{"compound": "HZO", "space_group": "Pc", "system": "tantalum-on-hafnium substitution, polar orthorhombic phase, Hf and Zr in alternate (001) planes, charge 0, spin 1/2, about C1 symmetry, nucleus: Zr with 7 O at 2.04 to 2.26 Å, 3.46 Å from the atom with the most spin", "method": "DD-PBE0 on HSE06 geometries", "remark": "not checked against measurements", "e²qQ/h (⁹¹Zr) [MHz]": 18.5}
{"compound": "hydroxylated monoclinic HfO2(-111), with 2.3 terminal OH and 2.3 bridging OH per nm²", "system": "Ga atom (bonded to 3 Cl, and to O of the surface) of intact adsorbed GaCl3, coverage 0.76 per nm²", "method": "PBEsol ΔSCF on r2SCAN+rVV10 geometries", "remark": "its lab check passed, but had no case like this; its calibration, in a metal, may not carry over", "Ga 2p3/2 binding energy (referenced to the vacuum level of the adsorbate-free surface, calibrated to one measured line) [eV]": 1123.33}
{"compound": "gaseous C6F12O", "system": "name: perfluoro(2-methyl-3-pentanone)", "method": "binary-encounter-Bethe (BEB) theory on G0W0 levels//ωB97X-D3(BJ)", "remark": "not checked against measurements", "electron-impact ionization rate constant (Maxwellian EEDF, T_e = 2 eV) [m³/s]": 4.9e-17, "electron-impact ionization rate constant (Maxwellian EEDF, T_e = 3 eV) [m³/s]": 8.1e-16, "electron-impact ionization rate constant (Maxwellian EEDF, T_e = 5 eV) [m³/s]": 9.8e-15, "electron-impact ionization rate constant (Maxwellian EEDF, T_e = 10 eV) [m³/s]": 8.5e-14}
{"compound": "gallium dangling bond back-bonded to three nitrogen atoms near the interface of Al2SiO5 with the (0001) surface of GaN", "system": "0.9 Å into the GaN from interface 1, the Ga face, (0001), of GaN against Al2SiO5, total charge 0, reaction: among the atoms of Ga• + H2, a step that breaks H-H and forms Ga-H", "method": "HISS", "remark": "one path at one site in one model; not checked against measurements", "energy change from the isolated neutral dangling bond and gaseous H2 to the initial state [eV]": 1.04}
{"compound": "transport of a substitutional Co atom with an accompanying vacancy on the Rh sublattice along the Σ3 (111)[1-10] symmetric tilt grain boundary of CsCl-prototype RhAl", "method": "RPBE", "remark": "not checked against measurements; a path might leave an antisite behind; may depend on the cell's width", "energy barrier to migration along [1-10] [eV]": 2.25, "energy barrier to migration along [11-2] [eV]": 2.25, "lowest-direction migration energy relative to bulk [eV]": -0.99, "migration barrier in the easiest direction minus the bulk's, plus the segregation energy [eV]": -1.15}
{"compound": "Si substituting for Hf at the 180° domain wall on (010) in ferroelectric orthorhombic (Pca2_1) HfO2", "system": "with the tetragonal pattern reversed and the polar layers in register, which is locally Pbca, at -2% biaxial strain across the polar axis, charge 0, defect at (0, 0, 0) of the non-polar parent's cell, one defect per 52 Å² of wall, wall moving with oxygen crossing the cation plane", "method": "LDA on r2SCAN+rVV10 geometries", "remark": "not checked against measurements; a lower path may be missing", "barrier to the wall stepping through the defect in the more favorable direction [eV]": 0.383, "energy barrier for the domain wall to step through the defect in the harder direction [eV]": 0.696, "highest overall energy barrier for domain-wall motion past the defect in the easier direction [eV]": 1.045, "overall barrier to wall passage through the defect, higher-barrier direction [eV]": 1.061}
{"compound": "amorphous SiO2 with 4.1 OH/nm²", "system": "reaction O-H* + O-SiH2(NHtBu)* → (O)2SiH2* + tBuNH2 (later ligand exchange; following O-H* + SiH2(NHtBu)2 → O-SiH2(NHtBu)* + tBuNH2; the grafted Si is bonded to one O of the surface), 1.45 nm² cell", "method": "r2SCAN+rVV10", "remark": "this method missed its lab check on barriers; may be largely strain; one patch of a glass that a learned potential made; the path ends above the lowest product, and the step's own rise may be far lower", "overall kinetic barrier for reaction and desorption (largest cumulative climb between any state and a later one) [eV]": 0.84}
{"compound": "O_i near the a-HfO2/a-Al2O3 interface", "system": "5.8 Å into the amorphous HfO2 from interface 1, bonded to 3 Hf + 1 O at charge +2, bonded to 4 Hf at charge -2", "method": "hybrid DFT (HSE06)", "remark": "one site in one model", "spin-only total magnetic moment of the supercell, charge state +1 [μB]": 1, "minimum bond length at the O atom (O–O bond), charge state +1 [Å]": 1.287, "partial charge of the oxygen atom from intrinsic atomic orbitals, charge state +1 [e]": -0.22, "largest local magnetic moment by Hirshfeld analysis, on O, charge state +1 [μB]": 0.52}